InEr3O (space group Pm-3m, cubic)
functional: LDA (VWN)
density of electronic states g(E) within roughly 0.2 eV on either side of the Fermi level: 7.059 states/eV per atom
spin polarization near the Fermi level: -97.70 %
maximum local spin moment: 2.378 μ_B

GaCdPdBa (space group R3m, rhombohedral), +2% uniaxial strain along [0001], other dimensions held
functional: PBEsol
density of electronic states g(E) within roughly 0.2 eV on either side of the Fermi level: 0.610 states/eV per atom
⟨vF⟩: 4.841 10⁵ m/s
strain energy: 1.678 meV/atom
applied uniaxial stress (σ > 0 for tension): 1.080 GPa

Al6Zn2Ni (space group P-62m, hexagonal)
functional: HSE06
density of electronic states g(E) within roughly 0.2 eV on either side of the Fermi level: 0.246 states/eV per atom

TaAu5 (space group C2/m), at 6 GPa
functional: HSE06
density of electronic states g(E) within roughly 0.2 eV on either side of the Fermi level: 0.316 states/eV per atom

Al3CoTi2 (space group R-3m, rhombohedral), on the lattice of Ti2AgAl3
functional: HSE06
density of electronic states g(E) within roughly 0.2 eV on either side of the Fermi level: 0.578 states/eV per atom

A15 IrNb3
functional: LDA
density of electronic states g(E) within roughly 0.2 eV on either side of the Fermi level: 0.702 states/eV per atom

NiCuAg8 (space group Cmmm, orthorhombic)
functional: r²SCAN
density of electronic states g(E) within roughly 0.2 eV on either side of the Fermi level: 0.299 states/eV per atom

SnTi4N2O (space group P-6m2, hexagonal)
functional: PBEsol
density of electronic states g(E) within roughly 0.2 eV on either side of the Fermi level: 0.523 states/eV per atom
arithmetic mean of the Voigt and Reuss shear moduli: 104.7 GPa
E_VRH: 265.9 GPa
second-order elastic constant C11: 335.6 GPa
second-order elastic constant C12: 126.8 GPa
second-order elastic constant C13: 116.9 GPa

ZnNiCoMn (space group F-43m, cubic)
functional: r²SCAN+rVV10
density of electronic states g(E) within roughly 0.2 eV on either side of the Fermi level: 0.631 states/eV per atom
⟨vF⟩: 3.362 10⁵ m/s
spin polarization near the Fermi level: -17.54 %
maximum local spin moment: 3.338 μ_B

Ca2AuZn3 (space group R-3m)
functional: PBEsol
density of electronic states g(E) within roughly 0.2 eV on either side of the Fermi level: 0.514 states/eV per atom
arithmetic mean of the Voigt and Reuss shear moduli: 31.68 GPa
E_VRH: 81.86 GPa
second-order elastic constant C11: 107.8 GPa
second-order elastic constant C12: 43.63 GPa
second-order elastic constant C13: 43.96 GPa

PbSnCd2PSb3 (space group P1, triclinic)
functional: r²SCAN
density of electronic states g(E) within roughly 0.2 eV on either side of the Fermi level: 0.042 states/eV per atom

Rh5Nb (space group Cmmm, orthorhombic), +2.4% biaxial strain in the (001) plane, other dimensions held
functional: LDA (VWN)
density of electronic states g(E) within roughly 0.2 eV on either side of the Fermi level: 0.916 states/eV per atom

Ti2ZrC (space group Cmmm, orthorhombic)
functional: PBEsol
density of electronic states g(E) within roughly 0.2 eV on either side of the Fermi level: 0.894 states/eV per atom
⟨vF⟩: 2.764 10⁵ m/s
arithmetic mean of the Voigt and Reuss shear moduli: 65.61 GPa
E_VRH: 168.7 GPa
Drude plasma energy ħω_p averaged over directions: 3.951 eV
bulk resistivity × MFP, directional mean: 10.85 10⁻¹⁶ Ω m²

GaRhV2 (space group P4/mmm, tetragonal)
functional: HSE06
density of electronic states g(E) within roughly 0.2 eV on either side of the Fermi level: 0.728 states/eV per atom

PbPdTi6 (space group Pm-3, cubic)
functional: r²SCAN
remark: doubtful: the average over energy may be far from the value at the Fermi level itself, and can even change the other way
density of electronic states g(E) within roughly 0.2 eV on either side of the Fermi level: 0.942 states/eV per atom

NiB (space group Pnma, orthorhombic)
functional: r²SCAN
density of electronic states g(E) within roughly 0.2 eV on either side of the Fermi level: 0.365 states/eV per atom
ΔE (vs. Cmcm phase): 7.70 meV/atom

ReRh2 (space group Cmcm), -1% biaxial strain in the (010) plane
functional: HSE06
density of electronic states g(E) within roughly 0.2 eV on either side of the Fermi level: 0.438 states/eV per atom
strain energy: 6.285 meV/atom
direction-averaged in-plane stress σip (positive for tension): -7.543 GPa

GaPt5P (space group P4/mmm, tetragonal), -1.5% uniaxial strain along [110]
functional: r²SCAN
density of electronic states g(E) within roughly 0.2 eV on either side of the Fermi level: 0.161 states/eV per atom
strain energy: 3.662 meV/atom
applied uniaxial stress (σ > 0 for tension): -5.258 GPa

CuPtW (space group P4/nmm, tetragonal), +2% biaxial strain in the (110) plane, other dimensions held
functional: HSE06
density of electronic states g(E) within roughly 0.2 eV on either side of the Fermi level: 0.347 states/eV per atom
strain energy: 15.53 meV/atom
direction-averaged in-plane stress σip (positive for tension): 8.226 GPa

TiHf2N2 (space group R-3m, rhombohedral)
functional: optB86b-vdW
density of electronic states g(E) within roughly 0.2 eV on either side of the Fermi level: 0.511 states/eV per atom

Ga6AgBa (space group P4/mmm, tetragonal)
functional: PBEsol
density of electronic states g(E) within roughly 0.2 eV on either side of the Fermi level: 0.288 states/eV per atom
arithmetic mean of the Voigt and Reuss shear moduli: 28.67 GPa
E_VRH: 74.52 GPa
second-order elastic constant C11: 88.21 GPa
second-order elastic constant C12: 50.50 GPa
second-order elastic constant C13: 41.55 GPa

HfLaC (space group Pmmn, orthorhombic)
functional: rev-vdW-DF2
density of electronic states g(E) within roughly 0.2 eV on either side of the Fermi level: 0.919 states/eV per atom

AlSb (space group P63/mmc, hexagonal)
functional: AM05
remark: doubtful
density of electronic states g(E) within roughly 0.2 eV on either side of the Fermi level: 0.347 states/eV per atom

AgSi (space group P21/m, monoclinic)
functional: LDA
density of electronic states g(E) within roughly 0.2 eV on either side of the Fermi level: 0.257 states/eV per atom
⟨vF⟩: 8.702 10⁵ m/s

SnInAg2Sb2 (space group R3m, rhombohedral), -1.5% uniaxial strain along [0001]
functional: SCAN
density of electronic states g(E) within roughly 0.2 eV on either side of the Fermi level: 0.368 states/eV per atom

WAs2 (space group C2/m, monoclinic), +2.4% biaxial strain in the (010) plane
functional: LDA
density of electronic states g(E) within roughly 0.2 eV on either side of the Fermi level: 0.440 states/eV per atom

Al2ZnSc3 (space group P4/mmm, tetragonal), -1.5% biaxial strain in the (110) plane
functional: HSEsol
density of electronic states g(E) within roughly 0.2 eV on either side of the Fermi level: 0.389 states/eV per atom
strain energy: 5.696 meV/atom
direction-averaged in-plane stress σip (positive for tension): -3.332 GPa

Al7AuCa2 (space group P4mm, tetragonal)
functional: BLYP
density of electronic states g(E) within roughly 0.2 eV on either side of the Fermi level: 0.233 states/eV per atom

Zr2Hf2CN3 (space group Pmmm, orthorhombic)
functional: LDA
density of electronic states g(E) within roughly 0.2 eV on either side of the Fermi level: 0.305 states/eV per atom

NiAs-type SnCu (space group P63/mmc)
functional: SCAN
density of electronic states g(E) within roughly 0.2 eV on either side of the Fermi level: 0.313 states/eV per atom
⟨vF⟩: 11.87 10⁵ m/s

Ir4ScSr (space group F-43m, cubic)
functional: PBEsol+SOC
density of electronic states g(E) within roughly 0.2 eV on either side of the Fermi level: 0.926 states/eV per atom

IrAgSn4 (space group P4/mmm)
functional: LDA
density of electronic states g(E) within roughly 0.2 eV on either side of the Fermi level: 0.428 states/eV per atom